1. (310) Sn3AgTe4 surface (space group Pm-3m, No. 221): r²SCAN (remark: perhaps lowered by a distortion) surface energy σ 0.26 J/m2
2. MoTeO6 (space group P21/c, No. 14): r²SCAN ρ_calc 5.49 g/cm^3, formation energy with respect to competing phases 14 meV/atom, cohesion energy 4.60 eV atom⁻¹
3. HfGe (space group P213, No. 198): r²SCAN net magnetic moment μ 0.00 Bohr magnetons per atom
4. Sn14RhMg8BiO40 (space group Pm, No. 6): HSE06 calculated energy gap 1.48 eV
5. Sc11Bi12LaO36 (space group P1, No. 1): r²SCAN calculated energy gap 2.82 eV
6. platinum ditelluride (PtTe2) (space group P21/c, No. 14): r²SCAN ρ_calc 8.43 g/cm^3, cohesion energy 3.72 eV atom⁻¹; vs experimental value: PtTe2 (moncheite, P-3m1): density 10.16 g/cm³
7. Nb3Sc6C8 (space group P-1, No. 2), He interstitial: r²SCAN He–host binding energy for a single guest atom -0.67 eV, excess volume of the cell with one added He atom over the pristine cell 3.4 Å^3, change in the cell's net magnetic moment due to a single helium interstitial -0.64 Bohr magnetons
8. K4CuAgBi2 (space group C2/m): r²SCAN+rVV10 calculated energy gap 1.18 eV
9. Pt2CuSi2 (space group P-3m1), (0001) surface, slab: large: r²SCAN ΔE_ads(H2O) at the r²SCAN level -0.47 eV
10. IrTbSe3 (space group Pnma, No. 62): r²SCAN+rVV10 volume 20.9 Å³/atom
11. SnZr2CoTe2 (space group P-4m2, No. 115): r²SCAN net magnetic moment μ 0.00 Bohr magnetons per atom
12. NiYSb2 (space group P4/nmm, No. 129): r²SCAN net magnetic moment μ 0.00 Bohr magnetons per atom
13. RhIn3O6 (space group Ia-3, No. 206), ion: O, by: vacancy, directions: 1: a search for hops corrected in HSE06 (with a learned potential, which alone relaxed some or all structures) (remark: here with no correction for the supercell's size) HSE06 migration energy for vacancy-mediated O diffusion along the most favorable pathway 1.08 eV
14. GaEu3O (space group Pm-3m, No. 221): r²SCAN (remark: the magnetic order is undecided) maximum atomic magnetic moment μ_max 6.66 Bohr magnetons, spontaneous magnetization 2.07 T, modulus of the electron spin polarization P(EF) 35 %, min(E_non-FM) − EFM 2 meV per magnetic atom
15. Sc4Ag2GaAl (space group P4/mmm), (101) surface: r²SCAN workfunction 3.22 eV
16. ScCsO2 (space group R-3m, No. 166): r²SCAN (remark: with most of the surface rearranged) area-weighted mean surface energy from the Wulff construction 0.22 J/m2, fractional area of the dominant set of symmetry-equivalent faces on the Wulff polyhedron 36 %, ECS flatness 1.46, elongation of the Wulff shape 1, sphericity (Wulff construction) 0.90, 5 nm particle formation energy -2.767 eV atom⁻¹
17. YOsIr (space group R-3m), (10-11) surface: r²SCAN surface energy σ 2.28 J/m2
18. GdAlTiO5 (space group Pbam): r²SCAN+U G 91 GPa, Young's modulus E 234 GPa
19. Te2Se (space group P-3m1, No. 164): r²SCAN volume 28.8 Å³/atom
20. MgAg2SiSe4 (space group I-4, No. 82): r²SCAN+rVV10 ρ_calc 4.90 g/cm^3, formation energy with respect to competing phases 32 meV/atom, cohesion energy 3.56 eV atom⁻¹
21. lithium nickel vanadate (LiNiVO4) (space group P2/c, No. 13): r²SCAN+U maximum atomic magnetic moment μ_max 1.68 Bohr magnetons, spontaneous magnetization 0.00 T, min(E_non-FM) − EFM -2 meV per magnetic atom
22. Au2La8CsGe2As5Te2 (space group R-3m, No. 166): r²SCAN+rVV10 incompressibility 63 GPa
23. K2Zr3Pd9P7 (space group P-6): r²SCAN volume 16.6 Å³/atom
24. (01-12) AgYS2 surface (space group R-3m, No. 166): r²SCAN (remark: perhaps lowered by a distortion) surface energy σ 0.43 J/m2